{"formula": "NbSe₂ (niobium diselenide)", "sg": "P6₃/mmc", "xc": "DFT (LDA)", "DOS within ~0.4 eV of E_F [states/eV per atom]": 0.630}
{"formula": "Ga₂Al₄N₃As₃", "sg": "P3m1", "xc": "DFT-PBEsol", "DOS within ~0.4 eV of E_F [states/eV per atom]": 0.116, "Hill-averaged shear modulus G_H [GPa]": 38.45, "aggregate Young's modulus Y (VRH) [GPa]": 102.0, "C11 [GPa]": 137.9, "C12 [GPa]": 76.67, "C13 [GPa]": 63.77}